Simulation summary

harmonic transition-state theory on rev-vdW-DF2 run on the reaction Ir(C2H4)2(acac)* → Ir(C2H4)2* + acac* on Ir(211) precovered with 7.7 NH per nm², 1.82 nm² cell, acac: acetylacetonate (remark: this method missed its lab check on clean surfaces' barriers; the barrier may be far too high, as the path may not begin at the reactant's lowest pose; DFT didn't follow the whole path; may be too fast, as any rise to the separated fragments isn't counted) finished: log10 of the forward rate constant in s⁻¹ at 200 °C = 0.4, log10 of the forward rate constant in s⁻¹ at 300 °C = 2.3, log10 of the forward rate constant in s⁻¹ at 400 °C = 3.6, log10 of the reactive sticking probability at 300 °C, assuming no blocking by the layer = -4.0